SrLaMg2 (space group P4/mmm)
functional: r²SCAN
reflectivity at 450 nm: 49 %
reflectivity at 550 nm: 57 %
reflectivity at 633 nm: 58 %
reflectivity at 650 nm: 58 %